First-principles data

Crystal, Space group, Case, Functional, Remark, Result
"amorphous mixed oxide of indium, gallium and zinc in the atomic proportions 1:1:2", -, "O atom (bonded to 1 In and 2 Ga at 1.85 to 2.13 Å), defect-free, quenched sample 1", r2SCAN with semicore states, such values missed their lab check; a learned potential made the glass, nuclear quadrupole coupling constant C_Q of ¹⁷O 5.33 MHz
Ni3Si, "Pm-3m, No. 221", "V_Si–N complex, N next to 1 Si and 4 Ni, including the vacancy's formation, N taken from NH3 with release of H2, removed Si referred to the pure element", RPBE on rescaled r2SCAN geometries, not checked against measurements, E_sol (no ZPE) 5.38 eV; E_sol incl. r2SCAN ZPE 4.99 eV
reaction 15 Ni2Si(s) + Ni(iPr-amd)2(g) → Ni31Si12(s) + Si3N4(s) + 15/2 C(s) + 17/2 CH4(g), -, "iPr-amd: N,N'-diisopropylacetamidinate", r2SCAN+rVV10//rev-vdW-DF2, "this method missed its lab check, putting depositions too far uphill", "ΔE_el for the reaction -9.67 eV; Gibbs reaction energy at 200 °C, all gases at 1 bar each -14.78 eV; Gibbs reaction energy at 300 °C, all gases at 1 bar each -15.68 eV; Gibbs reaction energy at 400 °C, all gases at 1 bar each -16.55 eV"
a shorted capacitor of polar (Pca21) Hf0.5Zr0.5O2 (111) between Ru(0001) electrodes, -, "6 cation planes thick, ordered alloy, hcp Ru strained to fit the film, abrupt single-domain model, polarization counted from cubic fluorite, with 1/4 O removed for each outermost cation at its top interface, polarized toward the top interface", PBEsol with a finer k-mesh on r2SCAN+rVV10 geometries, the same calculation in HSE06 missed its lab check, E_C − E_F at the interface that the polarisation points away from 1.53 eV; n-type SBH (polarization into the interface) 1.59 eV; p-type SBH (polarization away from the interface) 2.49 eV; hole barrier height for polarization directed toward the interface 2.43 eV